Calculated properties

DFT (r2SCAN) run on SrGa₅ (101̄0) (#191), 11.8 Å film (remark: doubtful) finished: N(E) within ~0.2 eV of E_F = 0.482 states/eV per atom
GW (G0W0 from r2SCAN) run on LiInP2O7 (P21), neutral O vacancy (site 2 of 7), 44-atom cell finished: calculated max. energy gap near E_F = 6.538 eV, calculated HOMO-LUMO gap = 6.538 eV
DFT-PBEsol run on Ti₄InSiC₂ (#187) finished: frequency of the lowest Γ-point optical mode (negative values denote imaginary frequencies) = 83.42 cm^-1
DFT (r2SCAN) run on Li3Sb (Immm) (remark: doubtful) finished: average high-frequency dielectric constant = 8.691, long-wavelength index of refraction (isotropic average) = 2.948
PBEsol+DMFT run on BaVSnF₆ (#1), neutral native Ba interstitial, 27-atom cell finished: highest long-lived on-site d-electron moment in the paramagnetic (PM) phase = 2.954 Bohr magnetons, instantaneous d-shell moment (maximum over sites) = 3.006 Bohr magnetons
DFT (LDA) run on AgCuNiSn (#166), neutral vacancy on the Ni sublattice, 32-atom cell finished: N(E) within ~0.4 eV of E_F = 0.417 states/eV per atom
PET-OMat-S (machine-learned potential) run on La₂GaSi₃ (#69) finished: ΔH_f = -0.67 eV atom⁻¹
DFT-PBEsol run on NiAgAl₂ (110) (#123), 8.2 Å film (remark: doubtful) finished: N(E) within ~0.2 eV of E_F = 0.450 states/eV per atom
GAM run on Cu₄In₂SnSb (#6) finished: ΔH_f = 0.06 eV atom⁻¹
mBEEF run on CaCrMoO₆ (#8) finished: magnetic moment = 0.22 μ_B/atom
HSE12s run on Cd3Hg3SeTe5 (P3m1), Zn substituting for Hg (next to 1 Se and 3 Te), 11.1% Zn finished: calculated max. energy gap near E_F = 0.460 eV, calculated HOMO-LUMO gap = 0.460 eV
DFT (r2SCAN) run on NbMoRuC (#187), vanadium substitutional on Nb, 1 in 8 finished: ΔE_sub = -0.19 eV
DFT (r2SCAN) run on PbSnS₂ (010) (#12), 12.3 Å film (remark: doubtful: the cells may differ in a second way, such as a distortion that only some of them made, so their differences needn't come from the stated change) finished: surface energy γ = 0.15 J/m²
r2SCAN+SOC run on La₄IrRh₃Au₂ (#8) finished: calculated band gap E_g = 0.00 eV
r2SCAN+SOC run on Sr₃Al₂Sn₂ (#71) finished: N(E) within ~0.2 eV of E_F = 0.272 states/eV per atom
DFT-PBEsol run on Mg6Ir4ZnCdSi4 (Cm) finished: N(E) within ~0.4 eV of E_F = 0.226 states/eV per atom, ΔH_mix relative to Mg₃Ir₂ZnSi₂ (P3m1) and Mg₃Ir₂CdSi₂ (P3m1) = 2.999 meV atom⁻¹
DFT (r2SCAN) run on Co₉B₂Ge₄ (#121), neutral native B interstitial, 30-atom cell finished: N(E) within ~0.4 eV of E_F = 0.426 states/eV per atom, spin polarization P close to the Fermi level = -20.50 %, net μ_spin per cell = 14.27 Bohr magnetons, highest spin magnetic moment among all atomic sites = 1.076 Bohr magnetons
DFT (r2SCAN) run on SrNiAl₂ (112̄0) (#166), 10.4 Å film finished: surface energy γ = 1.14 J/m²
DFT (r2SCAN) run on HfPdGe (#36) finished: mean atomic volume = 17.4 Å³/atom
DFT (r2SCAN) run on Ti₃TaMo₈ (#71), Cr substitutional on Mo (next to 9 Mo, 2 Ta and 3 Ti), 1 in 24 finished: a-axis lattice constant = 4.439 Å, lattice parameter b = 8.875 Å, unit cell dimension c = 9.594 Å, mean dopant–neighbour distance over the 14 closest atoms = 2.890 Å, relative variation of the volume per atom = -0.660 %
DFT-PBEsol run on Au₃Al₂ (100) (#62), 11.9 Å film finished: N(E) within ~0.2 eV of E_F = 0.356 states/eV per atom
MEAM (force field) run on CrFe₂Ni₅ (#139) finished: elastic stiffness coefficient c44 = 103.0 GPa, Hill-averaged Poisson ratio = 0.310, polycrystalline longitudinal elastic wave velocity v_l = 5.903 km s⁻¹, v_t (polycrystal) = 3.099 km s⁻¹, elastic-constant Debye temperature T_D = 459.4 K
hybrid DFT (HSE06) run on MgZr₃Ti₂ (#123), neutral vacancy on the Mg sublattice, 24-atom cell finished: N(E) within ~0.4 eV of E_F = 0.879 states/eV per atom
DFT-PBEsol run on thiodithiazyl dichloride, 2D sheet (remark: doubtful) finished: ionization potential = 6.13 eV